PBEsol ΔSCF on r2SCAN+rVV10 geometries gives a Cl atom (in Cl2MoO2; bonded to Mo; one of 2 alike) of reacted MoO2Cl2 (turned into BrCl2MoO2 (with Br from the slab, on Si)) on Br-terminated Si(100)-(2×1) (one Br per dimer atom) (surface coverage 0.85 nm⁻²) (remark: not checked against measurements; other products may be lower; less sure, as electrons probably drifted into a level that the hole pulls down) a core-level Cl 2p3/2 binding-energy shift (relative to Cl bonded to Mo in gaseous MoO2Cl2) of -3.11 eV. HSE06 ΔSCF on r2SCAN+rVV10 geometries gives a Cl atom (in Cl3Hf; bonded to Hf) of reacted HfCl4 (split into Cl3Hf (on In and O) and Cl (on In)) on bare (111) slab of bixbyite-phase In₂O₃ (surface coverage 0.56 nm⁻²) (remark: not checked against measurements; other products may be lower) a core-level Cl 2p3/2 binding-energy shift (relative to Cl bonded to Hf in gaseous HfCl4) of -2.52 eV.